Simulation summary

- Ce-doped monoclinic ZrO2 (P21/c, 12.5% of cation sites) with the dopants successively filling adjacent cation planes perpendicular to the a axis of the polar phase, no external stress, supercell composition Zr28Ce4O64: HSE06 on r2SCAN+rVV10 geometries (remark: not checked against measurements) offset of the highest occupied level from that of the polar Pca2_1 phase, aligned at the anions -0.02 eV, E_CBM − E_CBM(polar Pca21 phase), aligned at the anions 0.03 eV
- HfO2 with the monoclinic P21/c structure and 6.25% cationic substitution by Te, fully relaxed, single Hf30Te2O64 SQS: HSE06 on r2SCAN+rVV10 geometries (remark: not checked against measurements) offset of the highest occupied level from that of the polar Pca2_1 phase, aligned at the anions -0.10 eV, E_CBM − E_CBM(polar Pca21 phase), aligned at the anions -0.24 eV
- monoclinic (P21/c) Hf0.5Zr0.5O2 with Al on 12.5% of the cation sites and F on 6.25% of the anion sites, stress-free, one quasi-random Hf14Zr14Al4O60F4 cell: HSE06 on r2SCAN+rVV10 geometries (remark: not checked against measurements; a more distorted form of the stress-free polar phase is lower) offset of the highest occupied level from that of the polar Pca2_1 phase, aligned at the anions 0.02 eV, E_CBM − E_CBM(polar Pca21 phase), aligned at the anions -0.07 eV
- tetragonal P42/nmc ZrO2 co-doped with Gd on 3.12% of cation sites and F on 1.56% of anion sites, fully relaxed, single Zr31GdO63F SQS: HSE06 on r2SCAN+rVV10 geometries (remark: not checked against measurements; 4f levels left out) offset of the highest occupied level from that of the polar Pca2_1 phase, aligned at the anions -0.16 eV, E_CBM − E_CBM(polar Pca21 phase), aligned at the anions -0.01 eV
- nonpolar orthorhombic Pbcn polymorph of Hf0.5Zr0.5O2 at an Lu cation fraction of 6.25% and a compensating O-vacancy site fraction of 1.56%, fully relaxed, single Hf15Zr15Lu2O63 SQS: HSE06 on r2SCAN+rVV10 geometries (remark: not checked against measurements) offset of the highest occupied level from that of the polar Pca2_1 phase, aligned at the anions -0.32 eV, E_CBM − E_CBM(polar Pca21 phase), aligned at the anions -0.13 eV
- Nd-doped antipolar orthorhombic Pbca HfO2 with 18.8% Nd on the cation sites and 4.69% charge-compensating O vacancies on the O sites, fully relaxed, single Hf26Nd6O61 SQS: HSE06 on r2SCAN+rVV10 geometries (remark: not checked against measurements; the polar phase is strongly distorted; the antipolar phase is strongly distorted; 4f levels left out) offset of the highest occupied level from that of the polar Pca2_1 phase, aligned at the anions -0.01 eV, E_CBM − E_CBM(polar Pca21 phase), aligned at the anions 0.05 eV
- m-HfO2 (space group P21/c) with uncompensated oxygen vacancies at 4.69% of oxygen sites, no external stress, supercell composition Hf32O61: HSE06 on r2SCAN+rVV10 geometries (remark: not checked against measurements) offset of the highest occupied level from that of the polar Pca2_1 phase, aligned at the anions 0.27 eV, E_CBM − E_CBM(polar Pca21 phase), aligned at the anions 0.27 eV
- baddeleyite-type (P21/c) Hf0.5Zr0.5O2 with Ge substituting 6.25% of the cations and uncompensated vacancies on 1.56% of the O sites, fully relaxed, single Hf15Zr15Ge2O63 SQS: HSE06 on r2SCAN+rVV10 geometries (remark: not checked against measurements) offset of the highest occupied level from that of the polar Pca2_1 phase, aligned at the anions 0.16 eV, E_CBM − E_CBM(polar Pca21 phase), aligned at the anions 0.04 eV